DFT results

SCAN+rVV10 run on CsAgOsO4 in I-4 (remark: doubtful: it includes the strain energy of another functional's geometry) finished: E_form = -0.97 eV per atom
r²SCAN run on Zr2Co2Sn in Cmmm finished: E_form = -0.35 eV per atom
HSE06 run on La2MnZnN in P4/mmm finished: E_form = -0.67 eV per atom
SCAN run on BaCu2HfTe4 in I222 (remark: doubtful: it includes the strain energy of another functional's geometry) finished: E_form = -0.71 eV per atom